Calculated properties

Q: What does r²SCAN give for double perovskite Ca$_2$InSbO$_6$ (remark: without LO-TO splitting)?
A: The highest-frequency Γ mode without LO–TO splitting is 720 1/cm.

Q: What does r²SCAN+rVV10 give for Mg$_2$Ga$_2$Se$_3$S$_2$ (P$\bar{3}$m1, #164) (remark: without LO-TO splitting)?
A: The highest-frequency Γ mode without LO–TO splitting is 454 1/cm.